According to r2SCAN+rVV10, LiRuGa2 in Fm-3m has a total magnetic moment per atom of 0.00 μ_B/atom. At the r2SCAN+rVV10 level, Li3B8N9 in Cm shows a total magnetic moment per atom of 0.00 μ_B/atom. According to r2SCAN+rVV10, KAcSiSe4 in P21 has a total magnetic moment per atom of 0.00 μ_B/atom. According to optB86b-vdW, lead dioxide (PbO2) in P-3m1 has a total magnetic moment per atom of 0.00 μ_B/atom. According to r²SCAN, Er2Ru2Tl in Cmmm (remark: 4f moments left out; the magnetic order is undecided) has a total magnetic moment per atom of 0.17 μ_B/atom. At the r2SCAN+rVV10 level, K6PCl3 in R3 shows a total magnetic moment per atom of 0.00 μ_B/atom. At the r²SCAN level, Ba2(PO4)I in Pbcm shows a total magnetic moment per atom of 0.00 μ_B/atom. At the r²SCAN level, KNbB2O6 in Cc shows a total magnetic moment per atom of 0.00 μ_B/atom. At the r²SCAN level, α-LiErO2 (remark: 4f moments left out) shows a total magnetic moment per atom of 0.00 μ_B/atom. At the r2SCAN+rVV10 level, fluorite-type lead fluoride shows a total magnetic moment per atom of 0.00 μ_B/atom. At the r2SCAN+D4 level, HfNBr in Pmmn shows a total magnetic moment per atom of 0.00 μ_B/atom. At the r²SCAN level, LiMgRhSn in F-43m shows a total magnetic moment per atom of 0.00 μ_B/atom. At the r2SCAN+U level, TlBiMoO6 in Fmm2 shows a total magnetic moment per atom of 0.00 μ_B/atom. At the GGA-PBE level, MgZn2-type ScTc2 shows a total magnetic moment per atom of 0.00 μ_B/atom. According to r2SCAN+rVV10, LaNiGe in P4/nmm has a total magnetic moment per atom of 0.00 μ_B/atom. According to r²SCAN, strontium metatantalate (SrTa2O6) in R32 has a total magnetic moment per atom of 0.00 μ_B/atom. At the r²SCAN level, CsNa4LaO4 in P-3m1 shows a total magnetic moment per atom of 0.00 μ_B/atom. According to r²SCAN, uranium oxytelluride (UOTe) in P4/nmm has a total magnetic moment per atom of 0.67 μ_B/atom. At the r2SCAN+rVV10 level, InCl in Fm-3m shows a total magnetic moment per atom of 0.00 μ_B/atom. According to r²SCAN, Rh3P2 in P-4m2 has a total magnetic moment per atom of 0.00 μ_B/atom. According to r²SCAN, Hf2CuCd in P4/nmm has a total magnetic moment per atom of 0.00 μ_B/atom. According to r²SCAN, MnCu4In in P63mc has a total magnetic moment per atom of 0.71 μ_B/atom. According to r²SCAN, Na16W5Mo3O32 in P222 has a total magnetic moment per atom of 0.00 μ_B/atom. According to r²SCAN, SmRu2B2 in Fddd (remark: 4f moments left out) has a total magnetic moment per atom of 0.00 μ_B/atom.